First-principles data

MS-B86bl predicts that D022 niobium trialuminide (under uniaxial strain of -1.5% in the [100] direction, other dimensions fixed) has an average DOS within approximately ±0.2 eV of the Fermi level of 0.151 states/eV per atom, an average electron speed at the Fermi level of 2.937 10⁵ m/s, an energy difference ΔE with respect to the unstrained lattice of 3.025 meV atom⁻¹ and a σ_uniaxial (tensile > 0) of -3.915 GPa.
PBEsol predicts that intermetallic Nb2Al (space group P63/mmc, No. 194) has an average DOS within approximately ±0.2 eV of the Fermi level of 0.740 states/eV per atom, a directionally averaged bare plasma frequency of 3.904 eV, a free-carrier plasma energy in the ab plane of 3.771 eV, an intraband plasma energy for polarisation parallel to the c axis of 4.159 eV, a directionally averaged resistivity–mean free path product of 11.69 10⁻¹⁶ Ω m² and a ρλ figure of merit for basal-plane transport of 11.49 10⁻¹⁶ Ω m².
HISS gives SrNi2Zn3 (space group P6/mmm) an average DOS within approximately ±0.2 eV of the Fermi level of 0.356 states/eV per atom.
HSE06 predicts that Sn3S3Se2Te (space group P3m1) has an average DOS within approximately ±0.2 eV of the Fermi level of 0.129 states/eV per atom.
LDA predicts that TiZr3Ga2 (space group Fmm2) has an average DOS within approximately ±0.2 eV of the Fermi level of 1.031 states/eV per atom.
r²SCAN+rVV10 gives platinum tin oxide (PtSnO) (space group P3m1, No. 156) an average DOS within approximately ±0.2 eV of the Fermi level of 0.328 states/eV per atom and an average electron speed at the Fermi level of 3.512 10⁵ m/s.
TASK predicts that intermetallic IrRh5Ni3 (space group P31m, No. 157) has an average DOS within approximately ±0.2 eV of the Fermi level of 1.324 states/eV per atom, a near-E_F spin polarization of -13.68 % and a highest spin magnetic moment among all atomic sites of 0.888 μB.
HSE06 predicts that Hf3CO2 (space group I4/mmm, No. 139) has an average DOS within approximately ±0.2 eV of the Fermi level of 0.308 states/eV per atom.
r2SCAN gives CoNiO3 (space group R-3) an average DOS within approximately ±0.2 eV of the Fermi level of 0.383 states/eV per atom, a near-E_F spin polarization of 99.99 % and a highest spin magnetic moment among all atomic sites of 1.190 μB.
r2SCAN predicts that hafnium gallium antimonide (Hf2GaSb3) (space group P-4m2, No. 115) has an average DOS within approximately ±0.2 eV of the Fermi level of 0.343 states/eV per atom.
MS-PBEl predicts that calcium scandium selenide (Ca2ScSe3) (space group Immm, No. 71) has an average DOS within approximately ±0.2 eV of the Fermi level of 0.411 states/eV per atom.
PBEsol gives TaPd2Ni (space group P4/mmm) (-2.4% biaxial strain in the (001) plane) an average DOS within approximately ±0.2 eV of the Fermi level of 1.689 states/eV per atom, an average electron speed at the Fermi level of 1.786 10⁵ m/s, a near-E_F spin polarization of 3.85 %, a highest spin magnetic moment among all atomic sites of 0.048 μB, an energy difference ΔE with respect to the unstrained lattice of 18.48 meV atom⁻¹ and a mean in-plane stress (negative in compression) of -9.087 GPa.